DFT results

Formula & System & Functional & Remark & Metal polar displacement (armchair, s = 0.08 Å) [Å] & Metal polar displacement (armchair, s = 0.18 Å) [Å] & Metal polar displacement (armchair, s = 0.27 Å) [Å] & Metal polar displacement (armchair, s = 0.34 Å) [Å] & Metal polar displacement (armchair, s = 0.44 Å) [Å] \\
\hline
an SnS-type monolayer of SnTe & at +2% biaxial strain, uniform polarization reversal at fixed lattice, s is the path length over all atoms & r2SCAN+rVV10 & not checked against measurements & 0.27 & 0.22 & 0.15 & 0.09 & 0.00 \\